1. amorphous Si<sub>3</sub>N<sub>4</sub> surface with 4.3 NH<sub>2</sub> nm⁻² and 4.3 NH nm⁻², (1,3-cyclohexadiene)(p-cymene)ruthenium adsorbed on a full inhibitor layer of acetylacetone (enol) (bound by Hacac + NH2* → C5H7O2* + NH3; 3.4 per nm²), less one molecule per cell,, slab cell with a surface area of 1.16 nm²: HSE06-D3(BJ)//r²SCAN+rVV10 (remark: not checked against measurements; crowded by its periodic images; one patch of a glass that a learned potential made; the slab has a lower form) molecular adsorption energy (negative if bound) -0.82 eV
2. amorphous Al2O3 with 7.2 OH per nm², MoO2Cl2 adsorbed on a full inhibitor layer of acetylacetone (enol) (bound by Hacac + OH* → C5H7O2* + H2O; 3.6 per nm²), 1.11 nm² cell: HSE06-D3(BJ)//r²SCAN+rVV10 (remark: not checked against measurements; one patch of a glass that a learned potential made; the slab has a lower form) molecular adsorption energy (negative if bound) -0.46 eV
3. methylated a-SiO<sub>2</sub> (SiOCH model) with 2.8 Si-CH<sub>3</sub> and 1.4 OH per nm², hydridodimethylaluminium adsorbed, slab cell with a surface area of 1.45 nm²: optB88-vdW//r²SCAN+rVV10 (remark: not checked against measurements; one patch of a glass that a learned potential made; the slab may have a lower form) molecular adsorption energy (negative if bound) -1.14 eV
4. amorphous HfO2 with 6.7 OH per nm², HfCl4 adsorbed on a full inhibitor layer of acetylacetone (enol) (bound by Hacac + OH* → C5H7O2* + H2O; 3.3 per nm²), 1.19 nm² cell: optB88-vdW//r²SCAN+rVV10 (remark: not checked against measurements; one patch of a glass that a learned potential made; the adsorbed precursor has a lower state, perhaps behind a barrier) molecular adsorption energy (negative if bound) -0.70 eV
5. amorphous TiO2 with 4.1 OH per nm², tricarbonyl(trimethylenemethane)ruthenium adsorbed on a full inhibitor layer of aniline (bound by aniline + OH* → C6H6N* + H2O; 2.7 per nm²), 1.46 nm² cell: HSE06-D3(BJ)//r²SCAN+rVV10 (remark: not checked against measurements; one patch of a glass that a learned potential made) molecular adsorption energy (negative if bound) -0.97 eV
6. clean Mo(110) surface, trimethylgallium adsorbed on a full inhibitor layer of (dimethylamino)trimethylsilane (bound by SiMe3(NMe2) → SiC5H14N* + ½ H2; 2.0 per nm²), slab cell with a surface area of 1.54 nm²: r²SCAN+rVV10 (remark: not checked against measurements; it binds more strongly between the inhibitors) molecular adsorption energy (negative if bound) -0.45 eV
7. clean TiN(100), MoCl5 adsorbed on a full inhibitor layer of pyridine (bound by pyridine → C5H4N* + ½ H2; 4.5 per nm²), slab cell with a surface area of 1.78 nm²: optB88-vdW//r²SCAN+rVV10 (remark: not checked against measurements; its electronic state is in doubt; the adsorbed precursor is ionized, so this holds only at about one per cell) molecular adsorption energy (negative if bound) -2.24 eV
8. hydroxylated m-ZrO<sub>2</sub>(-111) with 4.5 bridging OH/nm², H2O adsorbed on a full inhibitor layer of acetic acid (bound by AcOH + OH* → C2H3O2* + H2O; 4.5 per nm²), slab cell with a surface area of 1.33 nm²: r²SCAN+rVV10 (remark: this method missed its lab check on layers' densities and losses) molecular adsorption energy (negative if bound) -1.24 eV
9. bare Cu(111), AlCl3 adsorbed, 0.88 nm² cell: RPBE//r²SCAN+rVV10 (remark: not checked against measurements) molecular adsorption energy (negative if bound) -0.18 eV
10. bare W(110), MoCl5 adsorbed on a full inhibitor layer of bis(dimethylamino)dimethylsilane (bound by SiMe2(NMe2)2 → SiC4H12N* + C2H6N*; 1.3 per nm²), less one molecule per cell,, 1.48 nm² cell: rev-vdW-DF2//r²SCAN+rVV10 (remark: not checked against measurements) molecular adsorption energy (negative if bound) -6.08 eV
11. amorphous WO3 with 4.1 OH per nm² (a model of tungsten's native oxide), carrying the product of O-H* + Ru(EtCp)2 → O-Ru(EtCp)* + EtCpH, H2 adsorbed, slab cell with a surface area of 1.46 nm²: r²SCAN+rVV10 (remark: not checked against measurements; one patch of a glass that a learned potential made) molecular adsorption energy (negative if bound) -0.44 eV
12. clean Ru(0001) surface, p-toluidine adsorbed, slab cell with a surface area of 1.01 nm²: r²SCAN+rVV10 molecular adsorption energy (negative if bound) -3.61 eV
13. Si0.5Ge0.5(100)-(2×1), with one H on each dimer atom, tetrakis(dimethylamido)hafnium adsorbed, 1.22 nm² cell: HSE06-D3(BJ)//r²SCAN+rVV10 (remark: not checked against measurements; one random arrangement of the alloy) molecular adsorption energy (negative if bound) -0.83 eV
14. clean Ir(111) surface, tricarbonyl(trimethylenemethane)ruthenium adsorbed, slab cell with a surface area of 1.02 nm²: RPBE//r²SCAN+rVV10 (remark: not checked against measurements; the adsorbed molecule has a nearly broken bond) molecular adsorption energy (negative if bound) -0.80 eV